Simulation summary

compound, space group, case, functional, remark, result, lab value
CaAu2Ga3, P6/mmm, -, DFT-r2SCAN, -, crystal density 9.323 g/cc; mean distance to the closest neighbouring atom 2.783 angstrom; a-axis lattice constant 5.492 angstrom; lattice parameter c 4.386 angstrom; ⟨d⟩ from the Au site to its 6 NNs 2.706 angstrom, -
tetragonal Al2InP3, I-4m2, -, DFT-r2SCAN, -, compression modulus 83 GPa, -
orthorhombic GeMgO4Zn, Imma, -, SevenNet-l3i5 (machine-learned potential), -, compression modulus 161 GPa, -
TiAgCu4, F-43m, -, r2SCAN+rVV10, -, ΔEf -0.04 eV per atom, -
monoclinic Cd3Hg3S4Se2, Cm, -, DFT-PBEsol, -, volume 26.1 Å^3/atom, -
trigonal Ba2MgS3, P-3m1, -, DFT-PBEsol, -, ΔEf -1.83 eV per atom, -
BaBe2PAs, I4mm, -, HSEsol, -, computed direct band gap 0.741 eV, -
orthorhombic MoTaTiW, Pmmm, -, PET-MAD-S 1.6 (machine-learned potential), -, ΔEf -0.09 eV per atom, -
tetragonal InSnZn, P4/nmm, -, DFT-HSE06, doubtful: it relaxed to a cell whose proportions differ from the given one's by over 8%, ΔEf 0.14 eV per atom, -
luzonite-type Ga3InP4, -, -, DFT-r2SCAN, -, maximum phonon frequency at Γ (simulation cell) 367.6 cm^-1; ΔE_mix vs. F-43m InP and F-43m GaP 24.77 meV/atom, -
orthorhombic Ir2Nb, Cmcm, -, DFT-PBEsol, -, density of states within about 0.2 eV of the Fermi energy 0.768 states/eV per atom; arithmetic mean of the Voigt and Reuss shear moduli 156.2 GPa; isotropic Young's modulus in the Voigt–Reuss–Hill (VRH) scheme 399.7 GPa; free-carrier plasma energy averaged over all directions 4.254 eV; direction-averaged ρλ 10.77 10⁻¹⁶ Ω m²; Hill-averaged Poisson ratio 0.279, -
ZrTi2CuCd2, I4/mmm, on the lattice of ZrTi2CuIn2, r2SCAN+D3(BJ)-ATM, -, magnetization M 0.50 Bohr magnetons per atom, -
zinc-blende InP, F-43m, "-2.25% biaxial strain in the (110) plane, other dimensions held", DFT-PBEsol, -, computed direct band gap 0.733 eV, "unstrained InP (zincblende, F-43m): band gap = 1.42 eV (0 K)"
triclinic Ag2SSe3SiSr, P1, -, DFT-r2SCAN, -, volume 24.4 Å^3/atom, -
cubic InRu2Ta, Fm-3m, -, PET-OMAD-S (machine-learned potential), -, volume 15.6 Å^3/atom, -
orthorhombic niobium, Cccm, -, HISS, -, density of states within about 0.2 eV of the Fermi energy 0.710 states/eV per atom, -